Computed values

Crystal; Symmetry; Functional; Remark; Magnetic moment per atom [Bohr magnetons per atom]
tetragonal MnLiN; P4/nmm, No. 129; r²SCAN; -; 0.0
rhombohedral Rh₉Zr₂Sc₅Y₄B₁₆; R3̄m, No. 166; r²SCAN; -; 0.0
tetragonal Cu₂BaS₂; I4/mmm, No. 139; r²SCAN+rVV10; -; 0.0
orthorhombic FeGeAs; Pmn2₁, No. 31; r²SCAN; -; 0.0
Mo13P3N12; P-62m; r²SCAN+rVV10; -; 0.0
triclinic SnCoNiO₅; P1̄, No. 2; r²SCAN+U+rVV10; -; 0.0
monoclinic GeSbAsSe₅; C2, No. 5; r²SCAN+rVV10; -; 0.0
monoclinic Ti₂O₃; C2/c, No. 15; r²SCAN+U+rVV10; the magnetic order is undecided; 0.0
orthorhombic Sn₃Ta₂Hf; F222, No. 22; r²SCAN; -; 0.0
rhombohedral Mn₂HfC₂; R3̄m, No. 166; r²SCAN; -; 0.9
tetragonal BeMn₅B₂; I4/mcm, No. 140; r²SCAN; -; 1.1
Sn2BiF; R-3m; r²SCAN+rVV10; -; 0.0
tetragonal ZrHf₂O₆; P4₂/mnm, No. 136; HSE06; -; 0.0
orthorhombic Li₂B₃O₂N₂F; Cmc2₁, No. 36; r²SCAN; -; 0.0
LaMgTiN3; Fddd; r²SCAN; -; 0.0
hexagonal Rh₃CoSr₆; P6₃/mcm, No. 193; r²SCAN; -; 0.0